Computed values

According to PBEsol, Fe₂VSe₄ [C2/m] has a bulk resistivity at room temperature of 320 μΩ cm.

At the r2SCAN with spin–orbit coupling level, electrons in Ca2Mg5Si8O22F2 [C2/m] shows a maximum PF/τ at room temperature of 2.9 ×10¹⁰ W/(m K² s), a maximum PF/τ at 600 K of 7.9 ×10¹⁰ W/(m K² s) and a maximum PF/τ at 900 K of 15 ×10¹⁰ W/(m K² s).

According to r2SCAN with spin–orbit coupling, holes in Bi₃ScO₇ [C222₁] (remark: The undoped crystal's own electrons and holes change the coefficient by 10 μV/K or more up to 10²⁰ per cm³ at 300 K, up to 10²¹ at 600 K and up to 10²¹ at 900 K, and the second set's often at heavier doping and lower temperature too. Those values, of which some even have their sign reversed, hang on the overlap, and on giving electrons and holes the same relaxation time. r2SCAN can close a real gap. HSE06 gives these bands a gap of 0.12 eV) has a S (900 K, doping 1e+18 cm⁻³) of -18 uV/K, a S (900 K, doping 1e+19 cm⁻³) of -17 uV/K, a S (900 K, doping 1e+20 cm⁻³) of -7 uV/K and a S (900 K, doping 1e+21 cm⁻³) of 65 uV/K.

According to r2SCAN+rVV10, Ba6IrP2Br3 [C2/m] has an rms vibrational amplitude of barium along a single axis at T = 0 K of 0.041 Å, an rms vibrational amplitude of iridium along a single axis at T = 0 K of 0.041 Å, an rms vibrational amplitude of phosphorus along a single axis at T = 0 K of 0.056 Å and an rms vibrational amplitude of bromine along a single axis at T = 0 K of 0.054 Å.

At the r²SCAN level, zinc hydroxyfluoride [Pnma] shows a mean force-constant self-term for Zn of 160 N/m, a mean force-constant self-term for O of 403 N/m, a mean force-constant self-term for H of 277 N/m and a mean force-constant self-term for F of 85 N/m.

According to r²SCAN, BaGeB₂Se₆ [P1] (remark: signs depend on the cell's orientation) has a piezoelectric coefficient d31 of -1.2 pC/N, a piezoelectric coefficient d32 of -0.5 pC/N, a piezoelectric coefficient d33 of 9.7 pC/N, a piezoelectric coefficient d34 of -5.8 pC/N, a piezoelectric coefficient d35 of 9.9 pC/N and a piezoelectric coefficient d36 of 13.5 pC/N.

At the r²SCAN level, zinc blende cadmium sulfide shows a Fröhlich α (electrons) of 0.548, a polaron binding energy for electrons of 20 meV, an electron polaron effective mass of 0.17 m_0, a hole–LO-phonon Fröhlich coupling α_h of 1.24, an E_bind of the hole polaron of 46 meV and a polaron effective mass m_p* (holes) of 1.2 m_0.

At the r²SCAN level, Sr₂AgAuO₄ [C2/m] shows a specific heat at constant volume at 298 K of 0.314 J/(g K).

According to HSE06 with spin–orbit coupling, InGaN₂ [I4̄2d] has a 900 K thermoelectric power (TEP) without doping of -590 uV/K.

At the r2SCAN+rVV10 level, 1T-zirconium ditelluride shows a thermal expansion coefficient along the a axis at room temperature of 14.6 ppm/K, a coefficient of linear thermal expansion (CLTE) parallel to b at room temperature of 14.6 ppm/K and a linear thermal expansion coefficient along the c axis at room temperature of 18.0 ppm/K.

According to r²SCAN, Au4Al3 [I4/mmm] has a median phonon energy weighted by contribution to the resistivity at 77 K of 4.6 meV.

According to HSE06 with spin–orbit coupling, electrons in Hf7ZrO16 [P1] has a S (600 K, doping 1e+18 cm⁻³) of -751 uV/K, a S (600 K, doping 1e+19 cm⁻³) of -553 uV/K, a S (600 K, doping 1e+20 cm⁻³) of -356 uV/K and a S (600 K, doping 1e+21 cm⁻³) of -166 uV/K.

At the r2SCAN+rVV10 level, Cs₂Mn₃Te₄ [Ibam] shows a cesium phonon band centre of 54 cm^-1, a manganese phonon band centre of 156 cm^-1 and a tellurium phonon band centre of 94 cm^-1.

At the r²SCAN level, AgBSe₂ [I4̄2d] shows an optical dielectric constant of 8.06, a lattice contribution to the static dielectric constant of 2.22, a refractive index n of 2.84, a n_max − n_min of 0.136, a normal-incidence reflectance below the band gap of 0.230 and an electronic contribution to the polarizability of 12.8 Å³ per formula unit.

At the r²SCAN level, Y₄PSe₂S [P2/m] shows a T_c (μ* = 0.10) of 0.23 K and a T_c (μ* = 0.16) of 0.00 K.

According to r²SCAN, Cd₂GeAs₄ [Pnma] (at 300 K) has a single-grain lattice thermal conductivity κ_l (a axis, 100 nm grain) of 1.1 W/m-K, a lattice thermal conductivity κ_L of an individual 100 nm crystallite along the b axis of 2.0 W/m-K and a phonon thermal conductivity in the c direction inside one 100 nm grain of 1.4 W/m-K.

According to r2SCAN and r2SCAN+rVV10, In₂SbP [I4̄2d] has a static dielectric constant ε_0 of 15.

At the r²SCAN level, magnesium tantalate [P321] shows a dominant Raman mode frequency of 682 cm^-1, a % of total integrated Raman intensity in the dominant peak of 17, a scattering efficiency of the most intense Raman band of 260 ×10⁻⁹ per cm per sr, a combined scattering efficiency of all Raman-active modes of 1500 ×10⁻⁹ per cm per sr and an average ion-clamped dielectric constant of 4.79.

At the r²SCAN level, 2H-silicon carbide (remark: signs depend on the cell's orientation) shows an e15 of -0.02 C/m², an e31 of -0.13 C/m² and an e33 of 0.33 C/m².

According to r2SCAN+rVV10, PtP₂S₆ [R3] has a vibrational Helmholtz energy A_vib at 50 K of 52 meV atom⁻¹, a vibrational Helmholtz energy A_vib at 100 K of 50 meV atom⁻¹, a vibrational Helmholtz energy A_vib at 200 K of 37 meV atom⁻¹, a vibrational Helmholtz energy A_vib at 298 K of 16 meV atom⁻¹, a vibrational Helmholtz energy A_vib at 600 K of -88 meV atom⁻¹ and a vibrational Helmholtz energy A_vib at 1000 K of -283 meV atom⁻¹.

According to r²SCAN, SrLaRu₂Ge₂ [P4mm] has a temperature coefficient of resistivity at room temperature of 0.35 % per K, a specific electrical resistance at 77 K of 14 μΩ cm, a ρ_wire (8 nm, 300 K, best of three axes) of 78 μΩ cm, a current-weighted average electron MFP ⟨ℓ⟩ at room temperature of 3.3 nm, a Drude relaxation time at room temperature of 9.7 fs and an electronic thermal conductivity from the Wiedemann–Franz law at room temperature of 9.4 W/m-K.

According to r2SCAN+rVV10, RbErZnTe₃ [Cmcm] (at 300 K) has a lattice contribution to the thermal conductivity parallel to a of 2.0 W/m-K, a κ_ph ∥ b of 0.43 W/m-K and a κ_ph ∥ c of 1.1 W/m-K.

At the r2SCAN+rVV10 level, In₂(N₂H₆)F₈·2H₂O [P1̄] shows an rms vibrational amplitude of In in the a direction at 298 K of 0.096 Å, a b-axis RMS displacement of In at 298 K of 0.102 Å, an rms thermal displacement of In atoms parallel to c at 298 K of 0.085 Å, an rms vibrational amplitude of O in the a direction at 298 K of 0.110 Å, a b-axis RMS displacement of O at 298 K of 0.135 Å and an rms thermal displacement of O atoms parallel to c at 298 K of 0.141 Å.

At the r²SCAN level, BaMg₂S₃ [Immm] shows a wavenumber of the highest-lying longitudinal polar phonon of 418 cm^-1.